Within r²SCAN-D4/SMD//B3LYP-D4, the oxidation reaction of SiH₂(OH)-GeH₃ (cluster representation of SiGe) at its Si–Ge bond with the aqueous H₂O₂/F⁻ system (stepwise oxidation mechanism, with 3 additional explicit waters, etchant as a preformed complex at 1 M) (remark: this method missed its lab check; the change with temperature is unreliable; ωB97M-V's barriers for Ge and SiGe are far above those from measured etch rates) is found to have a log₁₀(k_TST/s⁻¹) per bond (80 °C, [preassociated etchant] = 1 M) of 5.3.
Within DLPNO-CCSD(T)/CBS//B3LYP-D4 plus ωB97M-V/SMD solvation, aqueous-phase rupture of the Si-H bond of the Si model SiH₂(SiH₃)-H by HF₂⁻ accompanied by NH₄⁺ (with 3 extra water molecules treated explicitly, 1 mol L⁻¹ preassembled etchant, via an associative pathway) (remark: this method missed its lab check; the change with temperature is unreliable) is found to have a log₁₀(k_TST/s⁻¹) per bond (80 °C, [preassociated etchant] = 1 M) of -1.1.